First-principles data

- GdSBr (space group P21/c): r2SCAN+rVV10 abs(CQ) for S 2.12 MHz, highest nuclear quadrupole resonance frequency of sulfur 1.19 MHz, principal EFG component Vzz at the Br site -11.3 ×10²¹ V/m², η of the EFG at Br 0.83, abs(CQ) for Br 84.6 MHz, highest nuclear quadrupole resonance frequency of bromine 46.9 MHz
- YMgInCl6 (space group P-31c): r2SCAN+rVV10 abs(CQ) for Cl 9.05 MHz, highest nuclear quadrupole resonance frequency of chlorine 4.55 MHz
- Ca2ZnAsP (space group Cmc2_1): DFT-r2SCAN abs(CQ) for As 91.0 MHz, highest nuclear quadrupole resonance frequency of arsenic 52.3 MHz, principal EFG component Vzz at the P site -4.55 ×10²¹ V/m², η of the EFG at P 0.68
- SrNi2V2O8 (space group I41cd): r2SCAN+U abs(CQ) for Ni 8.12 MHz, highest nuclear quadrupole resonance frequency of nickel 4.10 MHz, principal EFG component Vzz at the V site -1.63 ×10²¹ V/m², η of the EFG at V 0.48, abs(CQ) for V 2.05 MHz, highest nuclear quadrupole resonance frequency of vanadium 0.429 MHz
- Sr2ZnSbO6 (space group P2_1/c): DFT-r2SCAN abs(CQ) for Zn 0.496 MHz, highest nuclear quadrupole resonance frequency of zinc 0.133 MHz, principal EFG component Vzz at the Sb site 1.14 ×10²¹ V/m², η of the EFG at Sb 0.44, abs(CQ) for Sb 14.9 MHz, highest nuclear quadrupole resonance frequency of antimony 4.33 MHz
- Sr2NiPd4Ge3 (space group P-4m2): DFT-r2SCAN abs(CQ) for Ni 5.74 MHz, highest nuclear quadrupole resonance frequency of nickel 3.13 MHz
- Ta2PdSe4S2 (space group C2/m): r2SCAN+rVV10 abs(CQ) for S 10.1 MHz, highest nuclear quadrupole resonance frequency of sulfur 5.11 MHz
- Ba2SrCaPt (space group P4/mmm): DFT-r2SCAN abs(CQ) for Ca 4.24 MHz, highest nuclear quadrupole resonance frequency of calcium 0.909 MHz
- BaLaAuSeS2 (space group Cmcm): r2SCAN+rVV10 abs(CQ) for S 16.6 MHz, highest nuclear quadrupole resonance frequency of sulfur 8.29 MHz
- LaIn (space group Pmma): DFT-r2SCAN abs(CQ) for In 130 MHz, highest nuclear quadrupole resonance frequency of indium 21.6 MHz
- NiTiAsO6 (space group P-31c): r2SCAN+U abs(CQ) for Ti 26.2 MHz, highest nuclear quadrupole resonance frequency of titanium 5.29 MHz, principal EFG component Vzz at the As site -2.21 ×10²¹ V/m², η of the EFG at As 0.53, abs(CQ) for As 16.6 MHz, highest nuclear quadrupole resonance frequency of arsenic 8.68 MHz
- SrNiSn3 (space group I4mm): DFT-r2SCAN abs(CQ) for Ni 7.83 MHz, highest nuclear quadrupole resonance frequency of nickel 3.92 MHz
- In2GaBi (space group P21/m): r2SCAN+rVV10 abs(CQ) for Ga 5.49 MHz, highest nuclear quadrupole resonance frequency of gallium 2.75 MHz, principal EFG component Vzz at the Bi site 22.6 ×10²¹ V/m², η of the EFG at Bi 0.14, abs(CQ) for Bi 231 MHz, highest nuclear quadrupole resonance frequency of bismuth 38.4 MHz
- LaRu2Ga2 (space group I4/mmm): DFT-r2SCAN abs(CQ) for Ru 102 MHz, highest nuclear quadrupole resonance frequency of ruthenium 30.6 MHz, principal EFG component Vzz at the Ga site -2.15 ×10²¹ V/m², η of the EFG at Ga 0.00, abs(CQ) for Ga 8.87 MHz, highest nuclear quadrupole resonance frequency of gallium 4.44 MHz
- Sr2Rh4InBi3 (space group P-4m2): DFT-r2SCAN abs(CQ) for In 75.9 MHz, highest nuclear quadrupole resonance frequency of indium 12.6 MHz
- TiTa2Be9 (space group R-3m): DFT-r2SCAN abs(CQ) for Ta 1195 MHz, highest nuclear quadrupole resonance frequency of tantalum 256 MHz
- Hf2CoCuGe2 (space group P3m1): DFT-r2SCAN abs(CQ) for Cu 6.67 MHz, highest nuclear quadrupole resonance frequency of copper 3.34 MHz
- VMo (space group Cmmm): DFT-r2SCAN abs(CQ) for Mo 1.41 MHz, highest nuclear quadrupole resonance frequency of molybdenum 0.374 MHz
- La2Mg2Ag9In (space group C222): DFT-r2SCAN abs(CQ) for In 50.2 MHz, highest nuclear quadrupole resonance frequency of indium 8.16 MHz
- Ba3SrGa (space group C2/m): DFT-r2SCAN abs(CQ) for Ga 13.5 MHz, highest nuclear quadrupole resonance frequency of gallium 6.84 MHz
- Cs2NaNiCl6 (space group P-3m1): r2SCAN+U+rVV10 abs(CQ) for Na 1.15 MHz, highest nuclear quadrupole resonance frequency of sodium 0.575 MHz, principal EFG component Vzz at the Ni site -0.07 ×10²¹ V/m², η of the EFG at Ni 0.00, abs(CQ) for Ni 0.257 MHz, highest nuclear quadrupole resonance frequency of nickel 0.129 MHz
- FrYS4 (space group P4/nbm): r2SCAN+rVV10 abs(CQ) for S 43.2 MHz, highest nuclear quadrupole resonance frequency of sulfur 21.6 MHz
- Zr2TiNiIr2Al3 (space group Amm2): DFT-r2SCAN abs(CQ) for Ti 22.0 MHz, highest nuclear quadrupole resonance frequency of titanium 4.68 MHz, principal EFG component Vzz at the Ni site 3.21 ×10²¹ V/m², η of the EFG at Ni 0.08, abs(CQ) for Ni 12.6 MHz, highest nuclear quadrupole resonance frequency of nickel 6.30 MHz
- Au6ZnGa2 (space group C2/m): DFT-r2SCAN abs(CQ) for Ga 22.1 MHz, highest nuclear quadrupole resonance frequency of gallium 11.2 MHz